According to a collision-limit estimate on r2SCAN-D4//PBE0-D3(BJ), the gas-phase reaction TaCl4(hmds) → TaCl4 + hmds (hmds: bis(trimethylsilyl)amido) (remark: not checked against measurements) has a log10 of an upper bound on the high-pressure rate constant in s⁻¹ at 200 °C of -16.8, a log10 of an upper bound on the high-pressure rate constant in s⁻¹ at 300 °C of -10.1 and a log10 of an upper bound on the high-pressure rate constant in s⁻¹ at 400 °C of -5.4.
According to a collision-limit estimate on r2SCAN-D4//PBE0-D3(BJ), the gas-phase reaction AlMe2(nBu) → AlMe2 + nBu (remark: not checked against measurements) has a log10 of an upper bound on the high-pressure rate constant in s⁻¹ at 200 °C of -13.1, a log10 of an upper bound on the high-pressure rate constant in s⁻¹ at 300 °C of -7.3 and a log10 of an upper bound on the high-pressure rate constant in s⁻¹ at 400 °C of -3.3.
At the a collision-limit estimate on CCSD(T)//PBE0-D3(BJ) level, the gas-phase reaction B(nBu)Cl2 → BCl2 + nBu (remark: not checked against measurements) shows a log10 of an upper bound on the high-pressure rate constant in s⁻¹ at 200 °C of -27.4, a log10 of an upper bound on the high-pressure rate constant in s⁻¹ at 300 °C of -19.1 and a log10 of an upper bound on the high-pressure rate constant in s⁻¹ at 400 °C of -13.3.
According to a collision-limit estimate on PBE0-D3(BJ), the gas-phase reaction SnMe2F2 → SnMe2F + F (remark: not checked against measurements) has a log10 of an upper bound on the high-pressure rate constant in s⁻¹ at 200 °C of -36.9, a log10 of an upper bound on the high-pressure rate constant in s⁻¹ at 300 °C of -27.4 and a log10 of an upper bound on the high-pressure rate constant in s⁻¹ at 400 °C of -20.7.
At the a collision-limit estimate on r2SCAN-D4//PBE0-D3(BJ) level, the gas-phase reaction [AlH2(OMe)]2 → 2 AlH2(OMe) (remark: not checked against measurements) shows a log10 of an upper bound on the high-pressure rate constant in s⁻¹ at 200 °C of -7.5, a log10 of an upper bound on the high-pressure rate constant in s⁻¹ at 300 °C of -2.8 and a log10 of an upper bound on the high-pressure rate constant in s⁻¹ at 400 °C of 0.5.
According to a collision-limit estimate on r2SCAN-D4//PBE0-D3(BJ), the gas-phase reaction ReCp(CO)3 → ReCp(CO)2 + CO (remark: not checked against measurements) has a log10 of an upper bound on the high-pressure rate constant in s⁻¹ at 200 °C of -16.5, a log10 of an upper bound on the high-pressure rate constant in s⁻¹ at 300 °C of -10.6 and a log10 of an upper bound on the high-pressure rate constant in s⁻¹ at 400 °C of -6.4.
At the a collision-limit estimate on r2SCAN-D4//PBE0-D3(BJ) level, the gas-phase reaction HfCl2 → HfCl + Cl (remark: not checked against measurements; spin-orbit coupling is treated only roughly; the program warned about an electronic state) shows a log10 of an upper bound on the high-pressure rate constant in s⁻¹ at 200 °C of -42.7, a log10 of an upper bound on the high-pressure rate constant in s⁻¹ at 300 °C of -32.4 and a log10 of an upper bound on the high-pressure rate constant in s⁻¹ at 400 °C of -25.2.
At the a collision-limit estimate on r2SCAN-D4//PBE0-D3(BJ) level, the gas-phase reaction Sn(dmap)2 → Sn(dmap) + dmap (dmap: 1-dimethylamino-2-propoxo) (remark: not checked against measurements) shows a log10 of an upper bound on the high-pressure rate constant in s⁻¹ at 200 °C of -17.6, a log10 of an upper bound on the high-pressure rate constant in s⁻¹ at 300 °C of -10.7 and a log10 of an upper bound on the high-pressure rate constant in s⁻¹ at 400 °C of -5.9.
At the a collision-limit estimate on ωB97M-V//PBE0-D3(BJ) level, the gas-phase reaction BMe2(SiH3) → BMe2 + SiH3 (remark: not checked against measurements) shows a log10 of an upper bound on the high-pressure rate constant in s⁻¹ at 200 °C of -21.4, a log10 of an upper bound on the high-pressure rate constant in s⁻¹ at 300 °C of -14.6 and a log10 of an upper bound on the high-pressure rate constant in s⁻¹ at 400 °C of -9.8.
According to a collision-limit estimate on ωB97M-V//PBE0-D3(BJ), the gas-phase reaction SiH3(OPh) → SiH3 + OPh (remark: not checked against measurements) has a log10 of an upper bound on the high-pressure rate constant in s⁻¹ at 200 °C of -24.4, a log10 of an upper bound on the high-pressure rate constant in s⁻¹ at 300 °C of -16.9 and a log10 of an upper bound on the high-pressure rate constant in s⁻¹ at 400 °C of -11.6.
According to a collision-limit estimate on PBE0-D3(BJ), the gas-phase reaction ReCp(CO)2(PMe3) → ReCp(CO)2 + PMe3 (remark: not checked against measurements) has a log10 of an upper bound on the high-pressure rate constant in s⁻¹ at 200 °C of -14.1, a log10 of an upper bound on the high-pressure rate constant in s⁻¹ at 300 °C of -8.3 and a log10 of an upper bound on the high-pressure rate constant in s⁻¹ at 400 °C of -4.2.
At the a collision-limit estimate on PBE0-D3(BJ) level, the gas-phase reaction BiH → Bi + H (remark: not checked against measurements; spin-orbit coupling is treated only roughly) shows a log10 of an upper bound on the high-pressure rate constant in s⁻¹ at 200 °C of -7.6, a log10 of an upper bound on the high-pressure rate constant in s⁻¹ at 300 °C of -3.6 and a log10 of an upper bound on the high-pressure rate constant in s⁻¹ at 400 °C of -0.8.
At the a collision-limit estimate on ωB97M(2)//PBE0-D3(BJ) level, the gas-phase reaction Sn(iPrCp)2 → Sn(iPrCp) + iPrCp (remark: not checked against measurements) shows a log10 of an upper bound on the high-pressure rate constant in s⁻¹ at 200 °C of -9.8, a log10 of an upper bound on the high-pressure rate constant in s⁻¹ at 300 °C of -4.4 and a log10 of an upper bound on the high-pressure rate constant in s⁻¹ at 400 °C of -0.5.
At the a collision-limit estimate on r2SCAN-D4//PBE0-D3(BJ) level, the gas-phase reaction Ga(OtBu) → Ga + OtBu (remark: not checked against measurements) shows a log10 of an upper bound on the high-pressure rate constant in s⁻¹ at 200 °C of -27.2, a log10 of an upper bound on the high-pressure rate constant in s⁻¹ at 300 °C of -19.6 and a log10 of an upper bound on the high-pressure rate constant in s⁻¹ at 400 °C of -14.2.
At the a collision-limit estimate on ωB97M(2)//PBE0-D3(BJ) level, the gas-phase reaction Mo(C4H6)(CO)4 → Mo(C4H6)(CO)3 + CO (C4H6: butadiene) (remark: not checked against measurements) shows a log10 of an upper bound on the high-pressure rate constant in s⁻¹ at 200 °C of 3.2, a log10 of an upper bound on the high-pressure rate constant in s⁻¹ at 300 °C of 5.8 and a log10 of an upper bound on the high-pressure rate constant in s⁻¹ at 400 °C of 7.6.
At the a collision-limit estimate on CCSD(T)//PBE0-D3(BJ) level, the gas-phase reaction [GaCl2Br]2 → 2 GaCl2Br (remark: not checked against measurements) shows a log10 of an upper bound on the high-pressure rate constant in s⁻¹ at 200 °C of 8.8, a log10 of an upper bound on the high-pressure rate constant in s⁻¹ at 300 °C of 10.6 and a log10 of an upper bound on the high-pressure rate constant in s⁻¹ at 400 °C of 11.9.
At the a collision-limit estimate on ωB97M(2)//PBE0-D3(BJ) level, the gas-phase reaction VF3 → VF2 + F (remark: not checked against measurements) shows a log10 of an upper bound on the high-pressure rate constant in s⁻¹ at 200 °C of -39.2, a log10 of an upper bound on the high-pressure rate constant in s⁻¹ at 300 °C of -29.6 and a log10 of an upper bound on the high-pressure rate constant in s⁻¹ at 400 °C of -22.8.
According to a collision-limit estimate on ωB97M-V//PBE0-D3(BJ), the gas-phase reaction GaPh3 → GaPh2 + Ph (remark: not checked against measurements) has a log10 of an upper bound on the high-pressure rate constant in s⁻¹ at 200 °C of -20.5, a log10 of an upper bound on the high-pressure rate constant in s⁻¹ at 300 °C of -13.2 and a log10 of an upper bound on the high-pressure rate constant in s⁻¹ at 400 °C of -8.2.
According to a collision-limit estimate on ωB97M-V//PBE0-D3(BJ), the gas-phase reaction TiCl3(NHMe) → TiCl3 + NHMe (remark: not checked against measurements; unsure, as CCSD(T) disagrees) has a log10 of an upper bound on the high-pressure rate constant in s⁻¹ at 200 °C of -13.9, a log10 of an upper bound on the high-pressure rate constant in s⁻¹ at 300 °C of -8.2 and a log10 of an upper bound on the high-pressure rate constant in s⁻¹ at 400 °C of -4.3.
According to a collision-limit estimate on ωB97M-V//PBE0-D3(BJ), the gas-phase reaction ScCp2Me → ScCp2 + Me (remark: not checked against measurements) has a log10 of an upper bound on the high-pressure rate constant in s⁻¹ at 200 °C of -9.9, a log10 of an upper bound on the high-pressure rate constant in s⁻¹ at 300 °C of -5.0 and a log10 of an upper bound on the high-pressure rate constant in s⁻¹ at 400 °C of -1.6.
According to a collision-limit estimate on CCSD(T)//PBE0-D3(BJ), the gas-phase reaction CoI(CO)4 → CoI(CO)3 + CO (remark: not checked against measurements; a ground state's spin is unsure; a large T1 diagnostic; at the collision or kT/h limit) has a log10 of an upper bound on the high-pressure rate constant in s⁻¹ at 400 °C of 13.1.
At the a collision-limit estimate on CCSD(T)//PBE0-D3(BJ) level, the gas-phase reaction ZrCp(NH2)3 → ZrCp(NH2)2 + NH2 (remark: not checked against measurements) shows a log10 of an upper bound on the high-pressure rate constant in s⁻¹ at 200 °C of -24.6, a log10 of an upper bound on the high-pressure rate constant in s⁻¹ at 300 °C of -17.1 and a log10 of an upper bound on the high-pressure rate constant in s⁻¹ at 400 °C of -11.9.
At the a collision-limit estimate on ωB97M-V//PBE0-D3(BJ) level, the gas-phase reaction NbBr → Nb + Br (remark: not checked against measurements; spin-orbit coupling is treated only roughly) shows a log10 of an upper bound on the high-pressure rate constant in s⁻¹ at 200 °C of -25.8, a log10 of an upper bound on the high-pressure rate constant in s⁻¹ at 300 °C of -18.8 and a log10 of an upper bound on the high-pressure rate constant in s⁻¹ at 400 °C of -13.8.
According to a collision-limit estimate on ωB97M-V//PBE0-D3(BJ), the gas-phase reaction GaH2(NHMe) → GaH2 + NHMe (remark: not checked against measurements) has a log10 of an upper bound on the high-pressure rate constant in s⁻¹ at 200 °C of -21.0, a log10 of an upper bound on the high-pressure rate constant in s⁻¹ at 300 °C of -14.2 and a log10 of an upper bound on the high-pressure rate constant in s⁻¹ at 400 °C of -9.3.